First-principles data

Formula, System, Theory, Bond distance from cerium to the nearest carboxyl oxygen of the ligand [angstrom], Ce–O(ligand carboxyl) bond length (max.) [angstrom], Shortest Ce–O_w bond distance [angstrom], max. cerium–water bond length r(Ce–O_w) [angstrom]
[Ce(C3H3O4)(H2O)7]2+ (solvent: water), "capped square antiprismatic, doublet, ligand bound by 2 carboxyl O, protonated at carboxyl O; ligand, in any protonation state: malonate", B3LYP-D4/C-PCM with no outer waters, 2.595, 2.614, 2.579, 2.609